formula & symmetry & case & theory & remark & photon energy at which the absorption coefficient reaches 1 μm⁻¹ [eV] \\
\hline
pyrophanite (MnTiO3) & R-3 & - & r2SCAN+U with independent particles and r2SCAN+U's gap, where absorption reaches 1 per μm & by direct transitions alone, 0.06 eV above the indirect gap & 2.70 \\
BiScSe3 & Pnma & gap: HSE06, wavelength: 589, thickness: 500 & r2SCAN+rVV10 with independent particles and HSE06's gap, where absorption reaches 1 per μm & by direct transitions alone, 0.40 eV above the indirect gap & 2.08 \\
Sr2La2O5 & Cmcm & - & an independent-particle absorption spectrum (r2SCAN, shifted to HSE06's gap) & by direct transitions alone, 0.40 eV above the indirect gap & 4.88 \\
ordered Mg0.5Zn0.5S & P-4m2 & - & r2SCAN with independent particles and HSE06's gap, where absorption reaches 1 per μm & - & 3.78 \\
Sb2Te2S & R-3m & - & an independent-particle absorption spectrum (r2SCAN+rVV10, shifted to G0W0's gap) & 0.37 eV above the gap & 0.86 \\
ordered In0.75Al0.25P & I-42m & gap: HSE06, wavelength: 589, thickness: 500 & r2SCAN with independent particles and HSE06's gap, where absorption reaches 1 per μm & - & 2.20 \\
strontium titanium trioxide & Amm2 & - & r2SCAN with independent particles and HSE06's gap, where absorption reaches 1 per μm & by direct transitions alone, 0.49 eV above the indirect gap & 3.92 \\